Calculated properties

At the EV93 level, Y<sub>2</sub>Zn<sub>3</sub> (#63) shows a density of states within about 0.4 eV of the Fermi level of 0.910 states/eV per atom.
According to DFT-LDA, NbNiAl2 (I-4m2) has a density of states within about 0.4 eV of the Fermi level of 0.818 states/eV per atom.